Simulation summary

(0001) face of ruthenium with 25% of its hcp hollows filled by oxygen in a 2×2 superstructure, surface Ru atom (bonded to 9 Ru, and to Cl of the adsorbate; 1.2 Å below the adsorbate-free surface's top heavy atom; one of 3 alike) beside reacted SiCl4 (split into Cl2Si (on O and Ru) and 2 × Cl (on Ru)), coverage 0.99 per nm² by r²SCAN+rVV10 (remark: other products may be lower) → minimum Ru–Ru bond length 2.56 Å, length of the longest ruthenium–ruthenium bond 2.72 Å, surface–adsorbate Ru–Cl bond length 2.45 Å